DFT results

monoclinic Al₄GaAg in P2₁/m by r²SCAN → interband ε_2 at 0.5 eV 207, interband ε_2 at 0.75 eV 135, interband ε_2 at 1 eV 75, interband ε_2 at 1.25 eV 55, interband ε_2 at 1.5 eV 40, interband ε_2 at 2 eV 25
LaFeAl3 in Pm-3m by r²SCAN → interband ε_2 at 0.5 eV 20, interband ε_2 at 0.75 eV 29, interband ε_2 at 1 eV 19, interband ε_2 at 1.25 eV 17, interband ε_2 at 1.5 eV 23, interband ε_2 at 2 eV 17
rhombohedral Pt₂Ti₅C₃ in R-3m by r²SCAN → interband ε_2 at 3 eV 16, interband ε_2 at 5 eV 11
trigonal In₃Pd₄Mg₂ in P-3m1 by r²SCAN → interband ε_2 at 3 eV 9.5, interband ε_2 at 5 eV 6.0
orthorhombic CoYC₂ in Cmcm by r²SCAN → interband ε_2 at 0.5 eV 34, interband ε_2 at 0.75 eV 26, interband ε_2 at 1 eV 26, interband ε_2 at 1.25 eV 22, interband ε_2 at 1.5 eV 20, interband ε_2 at 2 eV 17
tetragonal PtHfBa in P4/nmm by r²SCAN → interband ε_2 at 0.5 eV 19, interband ε_2 at 0.75 eV 18, interband ε_2 at 1 eV 12, interband ε_2 at 1.25 eV 12, interband ε_2 at 1.5 eV 16, interband ε_2 at 2 eV 13
tetragonal InCuPd₂ in P4/mmm by r²SCAN → interband ε_2 at 0.5 eV 89, interband ε_2 at 0.75 eV 84, interband ε_2 at 1 eV 40, interband ε_2 at 1.25 eV 25, interband ε_2 at 1.5 eV 18, interband ε_2 at 2 eV 16
orthorhombic Zr₆MgSc in Amm2 by r²SCAN → interband ε_2 at 0.5 eV 86, interband ε_2 at 0.75 eV 59, interband ε_2 at 1 eV 49, interband ε_2 at 1.25 eV 35, interband ε_2 at 1.5 eV 26, interband ε_2 at 2 eV 24
cubic GaCuIrRh in F-43m by r²SCAN → interband ε_2 at 3 eV 13, interband ε_2 at 5 eV 6.6
SrRh6Sn3Si in P-6m2 by r²SCAN → interband ε_2 at 3 eV 13, interband ε_2 at 5 eV 6.7
monoclinic Cd₂La₃As₆ in C2/m by r²SCAN → interband ε_2 at 0.5 eV 15, interband ε_2 at 0.75 eV 6.2, interband ε_2 at 1 eV 3.1, interband ε_2 at 1.25 eV 8.8, interband ε_2 at 1.5 eV 9.5, interband ε_2 at 2 eV 8.7
Ca5Au6In in Immm by r²SCAN → interband ε_2 at 0.5 eV 107, interband ε_2 at 0.75 eV 65, interband ε_2 at 1 eV 38, interband ε_2 at 1.25 eV 22, interband ε_2 at 1.5 eV 15, interband ε_2 at 2 eV 9.0